First-principles data

DFT (PBEsol) gives TiTaMoRu3 (space group P3m1) (remark: without LO-TO splitting) a maximum zone-center phonon frequency (no LO-TO splitting) of 236 cm^-1.
HSE06+D3(BJ) gives TiS$_2$ (space group No. 186) (remark: without LO-TO splitting) a maximum zone-center phonon frequency (no LO-TO splitting) of 439 cm^-1.
DFT (r2SCAN) gives Pt$_5$Au (space group No. 123) (at 15 GPa) (remark: without LO-TO splitting) a maximum zone-center phonon frequency (no LO-TO splitting) of 210 cm^-1.
PET-MAD-S 1.6 (machine-learned potential) predicts that YRh$_2$NiB (space group No. 123) (+1% uniaxial strain along [100]) (remark: without LO-TO splitting) has a maximum zone-center phonon frequency (no LO-TO splitting) of 533 cm^-1.
MACE-MPA-0 (machine-learned potential) predicts that CuAuCdGeS3Te (space group P1) (remark: without LO-TO splitting) has a maximum zone-center phonon frequency (no LO-TO splitting) of 302 cm^-1.
DFT (r2SCAN) gives GeVAsO$_6$ (space group No. 149) (remark: without LO-TO splitting) a maximum zone-center phonon frequency (no LO-TO splitting) of 704 cm^-1.
DFT (PBEsol) gives LaFe2SbAs (space group Cmcm) (remark: without LO-TO splitting) a maximum zone-center phonon frequency (no LO-TO splitting) of 281 cm^-1.
DFT (PBEsol) predicts that Na$_2$Bi$_2$O$_2$SSe (space group No. 99) (-0.75% uniaxial strain along [001]) (remark: without LO-TO splitting) has a maximum zone-center phonon frequency (no LO-TO splitting) of 434 cm^-1.
DFT (PBEsol) gives Mn$_2$B$_2$Si (space group No. 65) (-1.6% biaxial strain in the (001) plane) (remark: without LO-TO splitting) a maximum zone-center phonon frequency (no LO-TO splitting) of 1003 cm^-1.
DFT (r2SCAN) gives FeScF$_6$ (space group No. 148) (on the lattice of FeAuF6) (remark: without LO-TO splitting) a maximum zone-center phonon frequency (no LO-TO splitting) of 624 cm^-1.
MACE-MPA-0+D3(BJ) (machine-learned potential) gives GeCu$_2$O$_4$ (space group No. 15) (+1.2% uniaxial strain along [100]) (remark: without LO-TO splitting) a maximum zone-center phonon frequency (no LO-TO splitting) of 656 cm^-1.
rev-vdW-DF2 predicts that WTaTiC3 (space group P-6) (remark: without LO-TO splitting) has a maximum zone-center phonon frequency (no LO-TO splitting) of 669 cm^-1.
PET-OMat-S (machine-learned potential) gives ScAgS$_2$ (space group No. 113) (remark: without LO-TO splitting) a maximum zone-center phonon frequency (no LO-TO splitting) of 300 cm^-1.
HSEsol gives Zn2N (space group Pnnm) (remark: without LO-TO splitting) a maximum zone-center phonon frequency (no LO-TO splitting) of 423 cm^-1.
DFT (PBEsol) gives Cu$_3$AsS$_2$Se$_2$ (space group No. 5) (remark: without LO-TO splitting) a maximum zone-center phonon frequency (no LO-TO splitting) of 314 cm^-1.
EAM (force field) gives TaW$_4$Mo (space group No. 35) (remark: without LO-TO splitting) a maximum zone-center phonon frequency (no LO-TO splitting) of 241 cm^-1.